Calculated properties

| Formula | Symmetry | System | Theory | Remark | Shortest Ga-N bond length at the dislocation core [Å] | Upper limit of the gallium–nitrogen bond lengths at the core [Å] |
|---|---|---|---|---|---|---|
| gallium mononitride | #186 | threading edge dislocation (TED), Burgers vector 1/3⟨11-20⟩, line along [0001], glide plane (1-100), core structure: 8 ring, dipole array with cores 18 Å apart | DFT-r2SCAN | not checked against measurements | 1.82 | 2.22 |